Calculated properties

r²SCAN+rVV10 gives the reaction O-H* + Ta(NMe2)5 → O-Ta(NMe2)4* + HNMe2 (Ta(NMe2)5 = pentakis(dimethylamido)tantalum) at a full inhibitor layer of (dimethylamino)trimethylsilane (bound by SiMe3(NMe2) + H* → SiC3H9* + C2H7N; 0.7 per nm²) on methylated a-SiO<sub>2</sub> (SiOCH model) with 2.8 Si-CH<sub>3</sub> and 1.4 OH per nm² (1.45 nm² periodic slab model) (remark: one patch of a glass that a learned potential made; the slab may have a lower form) a Bader net atomic charge of the reacting O at the saddle point of -1.54 e, a Bader net atomic charge of the reacting H at the saddle point of 0.58 e, a Bader net atomic charge of the reacting Ta at the saddle point of 2.65 e and a Bader net atomic charge of the reacting N at the saddle point of -1.22 e.
r²SCAN+rVV10 predicts that the reaction Mo(MeCp)(CO)2(NO) → Mo(MeCp)(CO)(NO)* + CO (Mo(MeCp)(CO)2(NO) = dicarbonyl(methylcyclopentadienyl)(nitrosyl)molybdenum) at a full inhibitor layer of acetylacetone (enol) (bound by Hacac + OH* → C5H7O2* + H2O; 3.6 per nm²) on a-Al<sub>2</sub>O<sub>3</sub> (7.2 OH/nm²) (1.11 nm² periodic slab model) (remark: a surface atom is drawn up, over an unknown barrier; an unconfirmed saddle; one patch of a glass that a learned potential made; the slab has a lower form) has a Bader net atomic charge of the reacting O at the saddle point of -1.38 e, a Bader net atomic charge of the reacting Mo at the saddle point of 1.64 e and a Bader net atomic charge of the reacting C at the saddle point of 1.02 e.